Relaxed structures from a DFT study of interstitial O near the interface of SiO2 on the polar faces of 4H-SiC (model 3)

They can include metastable forms and reference structures, such as a clean host or a free molecule. Learned potentials proposed many of the starting structures, and made any amorphous part.

A periodic cell (C91H8O63Si119), relaxed in HSE06:
281
Lattice="11.0972 0 0 -0.4268 11.089 0 -0.2774 0.1456 26.3739" pbc="T T T"
C 4.122 4.483 0.61
C 3.275 7.472 0.592
C 8.033 0.777 0.681
C 5.031 1.514 0.707
C 10.131 3.001 0.737
C 7.136 3.754 0.682
C 5.509 9.633 0.686
C 0.04 0.043 0.754
C 1.958 2.17 0.752
C 1.156 5.208 0.751
C 9.298 5.956 0.797
C 6.313 6.698 0.766
C 0.335 8.161 0.797
C 8.513 8.969 0.82
C 2.413 10.4 0.836
Si 3.715 2.739 1.242
Si 9.774 1.252 1.282
Si 6.739 2.016 1.315
Si 0.729 3.485 1.344
Si 8.85 4.231 1.326
Si 5.849 4.97 1.307
Si 2.867 5.728 1.27
Si 5.012 7.928 1.306
Si 4.188 10.873 1.287
Si -0.103 6.444 1.372
Si 8.03 7.193 1.352
Si 2.032 8.647 1.376
Si 10.231 9.434 1.412
Si 7.177 10.17 1.373
Si 1.628 0.532 1.626
C 9.733 1.263 3.203
C 6.731 2.009 3.202
C 3.726 2.748 3.167
C 0.751 3.485 3.234
C 8.858 4.224 3.219
C 5.862 4.967 3.196
C 2.889 5.717 3.18
C 8.019 7.203 3.234
C 5.012 7.928 3.201
C 7.169 10.149 3.243
C 4.172 10.875 3.2
C -0.094 6.446 3.254
C 2.044 8.653 3.261
C 10.181 9.413 3.286
C 1.619 0.53 3.415
Si 6.305 0.285 3.848
Si 8.443 2.496 3.837
Si 5.44 3.243 3.819
Si 2.463 3.988 3.829
Si 7.579 5.462 3.837
Si 4.588 6.202 3.831
Si 6.727 8.419 3.849
Si 3.35 1.035 3.885
Si 0.315 1.78 3.907
Si 10.569 4.723 3.861
Si 1.615 6.931 3.87
Si 9.73 7.682 3.878
Si 3.747 9.156 3.861
Si 0.773 9.872 3.944
Si 8.883 10.639 3.873
C 6.308 0.281 5.739
C 8.443 2.498 5.734
C 5.449 3.242 5.718
C 2.469 3.986 5.731
C 7.584 5.461 5.732
C 4.593 6.203 5.726
C 6.728 8.414 5.741
C 3.338 1.032 5.769
C 0.327 1.773 5.785
C 10.578 4.725 5.753
C 1.618 6.937 5.761
C 9.726 7.68 5.766
C 3.747 9.161 5.754
C 0.769 9.886 5.815
C 8.876 10.634 5.763
Si 6.73 2.009 6.347
Si 5.873 4.97 6.346
Si 1.62 0.539 6.398
Si 9.719 1.27 6.382
Si 3.75 2.759 6.367
Si 0.765 3.5 6.381
Si 8.87 4.229 6.354
Si 2.894 5.707 6.37
Si -0.089 6.45 6.384
Si 8.015 7.186 6.363
Si 5.021 7.923 6.367
Si 2.049 8.655 6.405
Si 10.151 9.4 6.405
Si 7.164 10.135 6.367
Si 4.18 10.881 6.381
C 6.73 2.006 8.229
C 3.744 2.756 8.248
C 8.878 4.233 8.234
C 5.871 4.97 8.232
C 8.024 7.188 8.245
C 1.618 0.539 8.288
C 9.725 1.265 8.257
C 0.77 3.499 8.268
C 2.891 5.71 8.258
C -0.082 6.46 8.273
C 5.018 7.92 8.253
C 2.045 8.66 8.292
C 10.155 9.402 8.291
C 7.166 10.127 8.253
C 4.174 10.88 8.262
Si 7.164 3.738 8.833
Si 8.014 0.769 8.859
Si 5.017 1.524 8.874
Si 2.05 2.268 8.91
Si 10.154 2.992 8.869
Si 4.159 4.475 8.88
Si 1.19 5.225 8.905
Si 9.307 5.962 8.876
Si 6.317 6.699 8.858
Si 3.316 7.423 8.915
Si 0.34 8.181 8.936
Si 8.454 8.902 8.911
Si 5.455 9.643 8.878
Si 2.47 10.387 8.909
Si -0.52 11.127 8.913
C 8.01 0.76 10.733
C 10.153 2.982 10.748
C 7.166 3.744 10.697
C 6.325 6.706 10.73
C 5.012 1.525 10.762
C 2.054 2.274 10.815
C 4.148 4.477 10.769
C 1.184 5.228 10.8
C 9.325 5.964 10.761
C 3.307 7.419 10.822
C 8.467 8.893 10.82
C 5.454 9.637 10.761
C 2.471 10.39 10.801
C -0.518 11.13 10.813
C 0.348 8.194 10.853
Si 6.735 2.019 11.305
Si 8.878 4.233 11.319
Si 5.875 4.979 11.288
Si 1.624 0.542 11.421
Si 9.696 1.262 11.384
Si 0.748 3.504 11.397
Si -0.078 6.464 11.449
Si 8.031 7.148 11.418
Si 5.031 7.906 11.378
Si 7.165 10.125 11.376
Si 4.186 10.878 11.386
Si 3.768 2.768 11.459
Si 2.878 5.69 11.466
Si 2.061 8.682 11.483
Si 10.163 9.421 11.498
C 6.757 2.012 13.134
C 5.847 4.997 13.095
C 8.891 4.224 13.154
C 5.035 7.875 13.25
C 7.152 10.1 13.248
C 1.633 0.574 13.301
C 9.673 1.246 13.289
C 0.716 3.51 13.274
C 8.036 7.1 13.333
C 4.209 10.877 13.266
C 3.805 2.775 13.431
C 2.865 5.67 13.426
C -0.057 6.475 13.358
C 2.094 8.711 13.419
C 10.172 9.442 13.458
Si 6.34 0.324 13.782
Si 0.277 1.777 13.809
Si 8.422 2.538 13.781
Si 6.749 8.341 13.823
Si 3.379 1.015 13.906
Si 5.643 3.324 13.872
Si 10.518 4.754 13.883
Si 7.519 5.281 13.853
Si 4.629 6.139 13.853
Si 2.395 3.906 14.026
Si 1.646 6.987 14.025
Si 9.723 7.668 13.99
Si 3.869 9.154 13.953
Si 8.797 10.633 13.974
Si 0.823 9.982 14.053
C 7.018 3.899 15.243
O 6.432 0.491 15.399
O 0.102 1.849 15.416
O 8.04 2.931 15.355
O 6.715 8.222 15.445
O 3.427 0.834 15.528
O 10.253 4.88 15.508
O 4.844 5.925 15.467
H 9.697 7.643 15.471
O 4.243 9.122 15.581
O 8.471 10.68 15.602
O 2.051 3.622 15.653
O 1.728 7.182 15.665
O 1.024 10.239 15.696
H 6.706 4.202 16.233
Si 7.128 11.078 16.446
Si 1.007 2.637 16.491
Si 5.569 8.723 16.472
Si 2.4 0.164 16.582
Si 10.511 4.875 17.098
Si 4.688 6.046 17.064
Si 1.835 6.756 17.223
O 1.699 1.442 17.312
O 6.337 9.904 17.264
O 7.934 1.119 17.504
O -0.007 3.413 17.478
O 0.586 5.851 17.535
O 3.156 5.887 17.471
O 5.216 7.519 17.488
O 5.462 4.86 17.817
O 2.711 10.533 17.811
O 9.322 5.479 18.024
O 1.807 7.857 18.405
Si 7.597 1.643 18.963
O 7.011 3.148 18.965
Si 5.716 4.08 19.207
Si 9.623 6.253 19.445
O 10.509 7.629 19.439
Si 2.578 10.521 19.424
O 4.462 3.159 19.647
O 6.523 0.672 19.703
Si 0.908 8.209 19.72
O 8.981 1.616 19.802
O 1.157 9.818 19.84
O 3.83 9.604 19.916
O 8.174 6.675 19.999
O 3.061 0.924 20.066
O 6.005 5.189 20.342
O 10.396 5.153 20.366
O 5.87 7.845 20.509
Si 3.841 2.161 20.772
Si 6.776 6.537 20.782
Si 4.776 8.919 21.033
O 1.369 7.612 21.165
Si 6.273 0.586 21.309
Si 9.042 1.677 21.406
O 5.015 1.519 21.685
O 5.583 10.14 21.746
O 2.918 3.034 21.763
Si 10.353 4.476 21.83
O 9.421 3.166 21.856
O 10.111 0.638 22.014
O 7.593 1.223 21.996
O 3.814 8.119 22.044
O 2.793 5.687 22.098
Si 2.473 7.265 22.298
O 0.697 4.134 22.443
O 7.118 6.371 22.36
Si 2.296 4.242 22.628
O 9.645 5.541 22.794
O 8.764 9.614 23.279
Si 8.252 5.98 23.43
Si 9.503 11.045 23.458
O 2.029 7.586 23.861
O -0.124 11.031 24.125
O 2.709 4.178 24.209
O 8.658 7.257 24.312
Si 8.069 8.724 24.436
O 9.022 0.806 24.478
O 7.756 4.897 24.493
O 6.463 8.619 24.537
O 5.276 4.11 24.622
O 7.146 2.417 24.679
O 3.971 9.093 24.698
O 5.954 11.096 24.686
O 4.08 6.387 24.768
Si 3.916 4.806 25.115
Si 3.176 7.715 25.054
Si 7.59 0.979 25.204
Si 6.757 3.864 25.203
Si 5.39 9.663 25.206
Si 0.825 0.388 25.575
O 1.368 1.957 25.727
O 8.553 9.403 25.811
O 1.746 10.546 25.803
H 4.761 1.642 25.983
H 9.889 3.169 26.013
H 0.825 5.345 26.027
H 6.054 6.846 26.046
H 9.051 6.12 26.082
H 0.057 8.318 26.074

A periodic cell (C91H8O63Si119, charge -1, net moment 1 μB), relaxed in HSE06:
281
Lattice="11.0972 0 0 -0.4268 11.089 0 -0.2774 0.1456 26.3739" pbc="T T T"
C 4.12 4.479 0.604
C 3.27 7.467 0.59
C 8.026 0.772 0.69
C 5.027 1.51 0.704
C 1.955 2.164 0.749
C 10.127 2.994 0.735
C 7.135 3.752 0.684
C 1.153 5.201 0.747
C 5.504 9.629 0.689
C 0.036 0.036 0.754
C 9.296 5.948 0.799
C 6.31 6.694 0.762
C 0.33 8.154 0.793
C 8.506 8.969 0.823
C 2.409 10.394 0.834
Si 3.712 2.735 1.237
Si 9.769 1.245 1.284
Si 6.734 2.013 1.317
Si 0.725 3.478 1.342
Si 8.848 4.225 1.33
Si 5.846 4.966 1.307
Si 2.864 5.722 1.267
Si 8.028 7.188 1.348
Si 5.008 7.923 1.305
Si 4.184 10.868 1.288
Si -0.106 6.436 1.372
Si 2.027 8.64 1.376
Si 10.227 9.428 1.412
Si 7.17 10.166 1.381
Si 1.624 0.526 1.624
C 9.73 1.254 3.201
C 6.727 2.002 3.201
C 3.722 2.741 3.161
C 0.747 3.477 3.229
C 8.855 4.215 3.218
C 5.859 4.96 3.192
C 2.885 5.709 3.175
C -0.096 6.436 3.25
C 8.016 7.195 3.229
C 5.009 7.919 3.198
C 7.165 10.141 3.246
C 4.169 10.867 3.196
C 2.041 8.644 3.258
C 10.178 9.403 3.283
C 1.615 0.522 3.41
Si 6.301 0.278 3.849
Si 8.44 2.487 3.838
Si 5.436 3.235 3.819
Si 2.459 3.979 3.827
Si 7.576 5.453 3.837
Si 4.584 6.193 3.831
Si 3.346 1.028 3.882
Si 0.312 1.771 3.906
Si 10.566 4.713 3.862
Si 1.611 6.921 3.87
Si 9.727 7.672 3.878
Si 6.724 8.409 3.85
Si 3.744 9.147 3.859
Si 0.77 9.863 3.942
Si 8.881 10.63 3.874
C 6.306 0.27 5.735
C 8.441 2.486 5.73
C 5.445 3.232 5.712
C 2.465 3.974 5.725
C 10.575 4.712 5.75
C 7.581 5.449 5.728
C 4.59 6.19 5.722
C 6.727 8.4 5.738
C 3.744 9.149 5.747
C 3.336 1.021 5.759
C 0.325 1.762 5.779
C 1.613 6.924 5.757
C 9.724 7.666 5.76
C 0.767 9.874 5.808
C 8.875 10.622 5.758
Si 6.727 1.999 6.347
Si 5.87 4.957 6.347
Si 1.619 0.527 6.392
Si 9.718 1.26 6.382
Si 3.746 2.748 6.364
Si 0.761 3.487 6.383
Si 8.866 4.217 6.356
Si 2.89 5.695 6.37
Si -0.095 6.436 6.39
Si 8.015 7.17 6.367
Si 5.018 7.91 6.365
Si 2.046 8.642 6.403
Si 10.149 9.384 6.402
Si 7.163 10.122 6.365
Si 4.177 10.87 6.377
C 9.725 1.252 8.25
C 6.727 1.995 8.221
C 3.74 2.743 8.238
C 8.875 4.217 8.229
C 5.869 4.955 8.228
C 8.026 7.167 8.245
C 5.015 7.906 8.242
C 7.166 10.111 8.242
C 1.62 0.525 8.272
C 0.767 3.484 8.265
C 2.887 5.696 8.251
C -0.09 6.439 8.276
C 2.043 8.642 8.281
C 10.154 9.381 8.279
C 4.172 10.866 8.25
Si 7.166 3.725 8.84
Si 8.011 0.756 8.854
Si 5.015 1.512 8.87
Si 2.047 2.252 8.908
Si 10.149 2.981 8.876
Si 4.154 4.46 8.877
Si 1.188 5.208 8.909
Si 9.302 5.933 8.898
Si 6.315 6.687 8.855
Si 3.314 7.408 8.914
Si 0.339 8.16 8.937
Si 8.453 8.883 8.91
Si 5.453 9.629 8.87
Si 2.468 10.369 8.9
Si -0.516 11.106 8.898
C 8.008 0.748 10.714
C 5.01 1.513 10.748
C 10.149 2.968 10.75
C 7.166 3.732 10.7
C 6.323 6.696 10.717
C 5.452 9.625 10.74
C 2.051 2.256 10.806
C 4.141 4.461 10.756
C 1.185 5.21 10.798
C 9.316 5.921 10.792
C 3.309 7.402 10.815
C 0.35 8.164 10.845
C 8.466 8.871 10.81
C 2.469 10.367 10.781
C -0.509 11.098 10.775
Si 6.736 2.008 11.308
Si 5.867 4.971 11.273
Si 1.623 0.517 11.404
Si 9.71 1.231 11.354
Si 0.745 3.487 11.401
Si 8.866 4.184 11.393
Si 8.025 7.126 11.427
Si 5.033 7.9 11.373
Si 7.163 10.115 11.365
Si 4.181 10.864 11.367
Si 3.765 2.753 11.456
Si 2.878 5.675 11.47
Si -0.082 6.436 11.46
Si 2.064 8.662 11.485
Si 10.168 9.396 11.485
C 6.744 2.011 13.125
C 5.826 4.998 13.065
C 9.71 1.198 13.194
C 5.042 7.881 13.232
C 7.15 10.102 13.219
C 4.191 10.865 13.227
C 1.637 0.547 13.275
C 0.716 3.493 13.273
C 8.864 4.142 13.275
C 8.026 7.074 13.333
C 3.799 2.765 13.42
C 2.865 5.66 13.426
C -0.066 6.443 13.36
C 2.103 8.689 13.419
C 10.183 9.404 13.424
Si 6.311 0.323 13.756
Si 0.273 1.744 13.775
Si 6.759 8.349 13.817
Si 3.375 0.999 13.884
Si 8.418 2.378 13.89
Si 5.631 3.331 13.871
Si 10.513 4.721 13.914
Si 7.476 5.259 13.887
Si 4.63 6.16 13.856
Si 8.822 10.615 13.932
Si 2.393 3.892 14.024
Si 1.638 6.968 14.025
Si 9.717 7.646 13.982
Si 3.89 9.158 13.959
Si 0.824 9.958 14.035
C 6.71 4.139 15.233
O 6.312 0.509 15.352
O 0.146 1.808 15.383
O 8.303 1.973 15.43
O 6.763 8.249 15.424
O 3.406 0.828 15.505
O 10.296 4.878 15.544
O 4.805 6.066 15.477
H 9.699 7.632 15.462
O 8.534 10.64 15.537
O 4.309 9.183 15.562
O 2.054 3.613 15.654
O 1.684 7.155 15.667
O 1.028 10.21 15.679
Si 7.718 0.423 16.237
H 6.911 3.936 16.273
Si 1.012 2.605 16.474
Si 5.711 8.938 16.458
Si 2.397 0.142 16.562
Si 10.577 4.855 17.129
Si 4.773 6.247 17.078
O 6.492 10.152 17.119
Si 1.848 6.788 17.234
O 1.701 1.416 17.307
O -0.004 3.365 17.475
O 3.249 6.094 17.538
O 5.341 7.707 17.482
O 8.034 1.177 17.633
O 0.706 5.757 17.596
O 2.704 10.521 17.803
O 5.506 5.032 17.852
O 9.389 5.495 18.035
O 1.706 7.93 18.369
Si 7.593 1.726 19.018
O 6.968 3.222 18.98
Si 5.689 4.175 19.202
Si 2.574 10.543 19.413
Si 9.616 6.251 19.469
O 10.484 7.635 19.499
O 4.428 3.236 19.619
Si 0.878 8.25 19.725
O 6.521 0.75 19.762
O 8.945 1.781 19.915
O 3.817 9.623 19.925
O 1.15 9.857 19.866
O 3.08 0.957 20.037
O 8.151 6.653 19.995
O 10.357 5.135 20.406
O 5.953 5.234 20.402
O 5.891 7.904 20.555
Si 3.83 2.216 20.735
Si 6.764 6.569 20.803
Si 4.77 8.964 21.048
O 1.375 7.639 21.159
Si 6.245 0.651 21.35
Si 8.996 1.751 21.505
O 4.987 1.602 21.694
O 2.877 3.066 21.725
O 5.533 10.204 21.78
Si 10.339 4.51 21.89
O 10.077 0.679 22.046
O 9.391 3.216 22.03
O 7.555 1.261 22.086
O 2.792 5.712 22.101
O 3.814 8.146 22.056
Si 2.472 7.29 22.292
O 7.135 6.409 22.381
O 0.691 4.17 22.483
Si 2.294 4.265 22.62
O 9.676 5.627 22.83
O 8.753 9.617 23.284
Si 8.259 6.007 23.452
Si 9.49 11.05 23.469
O 2.022 7.597 23.861
O -0.132 11.021 24.127
O 2.727 4.178 24.197
O 8.633 7.269 24.37
Si 8.049 8.74 24.444
O 9.02 0.799 24.508
O 7.776 4.892 24.489
O 6.444 8.632 24.529
O 5.291 4.13 24.62
O 7.146 2.418 24.693
O 3.955 9.104 24.707
O 5.937 11.107 24.699
O 4.077 6.395 24.768
Si 3.923 4.812 25.108
Si 3.167 7.719 25.053
Si 7.582 0.978 25.216
Si 6.767 3.871 25.205
Si 5.376 9.671 25.21
Si 0.819 0.382 25.575
O 1.361 1.952 25.723
O 8.525 9.429 25.816
O 1.741 10.541 25.802
H 4.759 1.637 25.981
H 9.883 3.161 26.012
H 0.821 5.338 26.023
H 6.05 6.841 26.042
H 9.05 6.108 26.085
H 0.053 8.31 26.071

A periodic cell (C91H8O63Si119, charge -2), relaxed in HSE06:
281
Lattice="11.0972 0 0 -0.4268 11.089 0 -0.2774 0.1456 26.3739" pbc="T T T"
C 4.118 4.484 0.602
C 3.267 7.473 0.587
C 8.023 0.778 0.689
C 5.024 1.516 0.703
C 1.951 2.17 0.746
C 10.124 3 0.733
C 7.133 3.758 0.683
C 1.149 5.207 0.744
C 5.501 9.635 0.687
C 0.032 0.042 0.753
C 9.292 5.956 0.796
C 6.307 6.7 0.76
C 0.327 8.161 0.791
C 8.503 8.973 0.821
C 2.407 10.401 0.833
Si 3.709 2.741 1.239
Si 9.766 1.252 1.286
Si 6.731 2.019 1.319
Si 0.722 3.485 1.343
Si 8.846 4.232 1.331
Si 5.844 4.972 1.308
Si 2.861 5.727 1.267
Si 5.005 7.928 1.306
Si 4.181 10.875 1.29
Si -0.109 6.443 1.372
Si 8.024 7.194 1.35
Si 2.024 8.647 1.376
Si 10.223 9.434 1.413
Si 7.167 10.171 1.381
Si 1.621 0.533 1.625
C 9.726 1.262 3.199
C 6.723 2.01 3.199
C 3.718 2.748 3.159
C 0.744 3.484 3.227
C 8.852 4.222 3.215
C 5.855 4.967 3.19
C 2.882 5.716 3.172
C -0.1 6.444 3.247
C 8.013 7.202 3.227
C 5.005 7.926 3.195
C 7.161 10.148 3.243
C 4.165 10.874 3.194
C 2.037 8.651 3.255
C 10.174 9.411 3.281
C 1.611 0.529 3.408
Si 8.436 2.495 3.841
Si 5.433 3.243 3.822
Si 2.455 3.986 3.83
Si 7.573 5.46 3.84
Si 4.58 6.2 3.833
Si 6.297 0.285 3.852
Si 3.342 1.035 3.885
Si 0.308 1.779 3.909
Si 10.562 4.721 3.864
Si 1.607 6.928 3.871
Si 9.723 7.679 3.88
Si 6.72 8.416 3.852
Si 3.74 9.155 3.862
Si 0.766 9.871 3.945
Si 8.877 10.638 3.876
C 6.301 0.279 5.732
C 8.436 2.494 5.727
C 5.441 3.239 5.71
C 2.461 3.982 5.723
C 10.571 4.721 5.747
C 7.577 5.457 5.725
C 4.586 6.198 5.719
C 6.722 8.409 5.735
C 3.74 9.158 5.745
C 3.331 1.029 5.758
C 0.32 1.77 5.777
C 1.609 6.932 5.753
C 9.72 7.675 5.758
C 0.762 9.883 5.805
C 8.87 10.63 5.755
Si 1.614 0.536 6.399
Si 9.713 1.268 6.386
Si 6.723 2.007 6.353
Si 3.742 2.756 6.369
Si 0.757 3.496 6.387
Si 8.862 4.225 6.361
Si 5.866 4.965 6.352
Si 2.887 5.703 6.374
Si -0.098 6.444 6.392
Si 8.01 7.18 6.37
Si 5.014 7.919 6.369
Si 2.042 8.651 6.407
Si 10.145 9.394 6.408
Si 7.158 10.132 6.37
Si 4.173 10.879 6.383
C 9.719 1.261 8.246
C 6.723 2.003 8.22
C 3.736 2.751 8.237
C 8.871 4.226 8.227
C 5.866 4.963 8.226
C 2.883 5.705 8.249
C 8.02 7.178 8.239
C 5.011 7.915 8.24
C 7.161 10.122 8.241
C 4.166 10.876 8.249
C 1.613 0.534 8.273
C 0.762 3.493 8.262
C -0.093 6.45 8.27
C 2.038 8.653 8.279
C 10.15 9.393 8.278
Si 7.163 3.73 8.85
Si 8.008 0.767 8.865
Si 5.011 1.521 8.879
Si 2.042 2.262 8.915
Si 10.145 2.987 8.884
Si 4.151 4.468 8.882
Si 1.183 5.217 8.912
Si 9.298 5.946 8.898
Si 6.311 6.695 8.859
Si 3.309 7.418 8.917
Si 0.333 8.171 8.94
Si 8.448 8.895 8.913
Si 5.448 9.639 8.875
Si 2.462 10.38 8.907
Si 10.571 11.12 8.912
C 8.003 0.758 10.717
C 10.147 2.974 10.746
C 7.166 3.735 10.703
C 6.319 6.703 10.713
C 5.445 9.634 10.739
C 5.004 1.522 10.75
C 2.046 2.267 10.805
C 4.138 4.47 10.754
C 1.179 5.219 10.794
C 9.312 5.938 10.777
C 3.302 7.412 10.81
C 0.345 8.178 10.839
C 8.462 8.884 10.802
C 2.461 10.38 10.783
C -0.523 11.118 10.784
Si 6.733 2.01 11.334
Si 5.87 4.974 11.283
Si 1.61 0.531 11.414
Si 9.689 1.255 11.408
Si 0.736 3.494 11.407
Si 8.874 4.197 11.395
Si 8.024 7.14 11.428
Si 5.029 7.907 11.374
Si 7.159 10.127 11.371
Si 4.175 10.874 11.378
Si 3.761 2.763 11.468
Si 2.873 5.683 11.468
Si -0.089 6.449 11.459
Si 2.057 8.673 11.486
Si 10.162 9.413 11.488
C 6.701 1.995 13.136
C 5.834 4.999 13.066
C 9.656 1.251 13.241
C 8.893 4.194 13.236
C 5.034 7.885 13.226
C 7.144 10.107 13.215
C 4.18 10.866 13.236
C 1.621 0.565 13.28
C 0.711 3.505 13.274
C 8.025 7.099 13.316
C 3.783 2.778 13.415
C 2.861 5.669 13.413
C -0.064 6.465 13.357
C 2.095 8.7 13.417
C 10.18 9.424 13.414
Si 6.309 0.319 13.768
Si 0.227 1.761 13.782
Si 4.635 6.153 13.841
Si 6.757 8.357 13.808
Si 3.365 1.015 13.879
Si 5.641 3.339 13.908
Si 10.51 4.74 13.89
Si 7.492 5.262 13.9
Si 8.812 10.645 13.939
Si 2.387 3.898 14.014
Si 1.639 6.977 14.015
Si 9.708 7.668 13.971
Si 3.88 9.158 13.959
Si 0.814 9.975 14.029
Si 8.245 2.543 14.072
C 6.932 3.96 15.123
O 6.323 0.414 15.373
O 0.162 1.817 15.397
O 6.727 8.214 15.412
O 3.408 0.843 15.505
O 8.359 1.772 15.486
O 10.301 4.875 15.534
O 4.774 6.041 15.46
H 9.696 7.643 15.451
O 8.534 10.487 15.545
O 4.276 9.153 15.569
O 2.061 3.634 15.655
O 1.7 7.154 15.662
O 1.03 10.22 15.679
Si 7.748 0.319 16.249
H 7.131 3.783 16.167
Si 1.03 2.62 16.473
Si 5.683 8.891 16.455
Si 2.399 0.155 16.555
Si 10.576 4.861 17.114
Si 4.76 6.193 17.052
Si 1.862 6.776 17.223
O 6.475 10.074 17.154
O 1.719 1.432 17.316
O 0.021 3.385 17.483
O 3.236 6.034 17.534
O 5.312 7.653 17.478
O 0.675 5.799 17.594
O 8.103 1.013 17.688
O 5.502 4.979 17.817
O 2.708 10.527 17.799
O 9.384 5.477 18.039
O 1.752 7.917 18.373
O 6.981 3.159 18.903
Si 7.616 1.669 19.002
Si 5.721 4.127 19.155
Si 2.587 10.536 19.403
Si 9.634 6.247 19.456
O 10.509 7.627 19.486
O 4.464 3.205 19.629
Si 0.903 8.238 19.711
O 6.529 0.732 19.781
O 8.946 1.79 19.931
O 3.831 9.616 19.923
O 1.167 9.845 19.864
O 3.09 0.942 20.049
O 8.179 6.674 19.999
O 10.364 5.136 20.411
O 6.017 5.189 20.353
O 5.888 7.866 20.552
Si 3.85 2.197 20.741
Si 6.782 6.54 20.778
Si 4.782 8.946 21.039
O 1.384 7.629 21.155
Si 6.255 0.63 21.362
Si 8.994 1.756 21.516
O 4.991 1.571 21.715
O 2.899 3.059 21.726
O 5.554 10.176 21.782
Si 10.348 4.508 21.891
O 9.389 3.221 22.047
O 10.083 0.69 22.056
O 7.561 1.249 22.104
O 2.802 5.706 22.102
O 3.822 8.14 22.056
Si 2.48 7.285 22.287
O 7.141 6.368 22.361
O 0.702 4.157 22.475
Si 2.305 4.256 22.615
O 9.694 5.623 22.843
O 8.746 9.626 23.283
Si 8.265 5.998 23.442
Si 9.488 11.054 23.473
O 2.024 7.595 23.856
O -0.135 11.017 24.131
O 2.732 4.175 24.195
O 8.623 7.272 24.349
Si 8.043 8.742 24.439
O 9.021 0.803 24.516
O 7.784 4.891 24.491
O 6.438 8.635 24.527
O 5.295 4.14 24.619
O 7.142 2.422 24.692
O 3.951 9.108 24.705
O 5.937 11.11 24.697
O 4.076 6.399 24.767
Si 3.923 4.815 25.109
Si 3.165 7.723 25.052
Si 7.58 0.983 25.218
Si 6.769 3.876 25.206
Si 5.372 9.675 25.209
Si 0.816 0.386 25.577
O 1.357 1.957 25.72
O 8.523 9.425 25.811
O 1.74 10.548 25.8
H 4.757 1.644 25.979
H 9.879 3.168 26.01
H 0.818 5.344 26.021
H 6.047 6.848 26.04
H 9.046 6.116 26.082
H 0.048 8.318 26.069
